BaPdAgGa (No. 160) was studied in PET-OMat-S (machine-learned potential), where its compression modulus equals 47 GPa.